r²SCAN predicts that Pd15TcSe32 (P-1) (remark: the magnetic order is undecided) has a largest atomic moment of 1.34 μB, a magnetisation of 0.02 T, a size of the spin polarisation at Fermi level of 33 % and a lead of parallel spins over the best other order of 1 meV per magnetic atom.
HSE06 predicts that Nb₁₄Ba₁₃O₄₂ (P1̄) has a largest atomic moment of 0.17 μB and a magnetisation of 0.05 T.
r2SCAN+U gives VO₂(M1) (P2₁/c) (remark: the magnetic order is undecided) a largest atomic moment of 0.82 μB, a magnetisation of 0.39 T and a lead of parallel spins over the best other order of 0.4 meV per magnetic atom.
r²SCAN predicts that epsilon-FeSi (P2₁3) (remark: the magnetic order is undecided) has a largest atomic moment of 1.50 μB, a magnetisation of 0.00 T, a size of the spin polarisation at Fermi level of 0.00 % and a lead of parallel spins over the best other order of -2 meV per magnetic atom. Measurements on FeSi (phase not stated) find a saturation moment per atom of 0.1 μB (5 K, disordered alloy, per Fe atom, magnetisation measurements).
r²SCAN predicts that GaPt₅Mn₂ (Cmmm) has a largest atomic moment of 4.11 μB, a magnetisation of 0.91 T, a size of the spin polarisation at Fermi level of 34 % and a lead of parallel spins over the best other order of 8 meV per magnetic atom.
r²SCAN predicts that Zr4PdSi (P4/mcc) has a largest atomic moment of 0.12 μB, a magnetisation of 0.00 T, a size of the spin polarisation at Fermi level of 0.00 % and a lead of parallel spins over the best other order of -5 meV per magnetic atom.
r²SCAN gives Fe12As5 (R32) a largest atomic moment of 2.99 μB, a magnetisation of 1.51 T and a size of the spin polarisation at Fermi level of 39 %.
r²SCAN gives RuY₆O₁₂ (R3̄) (remark: the magnetic order is undecided) a largest atomic moment of 1.10 μB, a magnetisation of 0.09 T and a lead of parallel spins over the best other order of 1 meV per magnetic atom.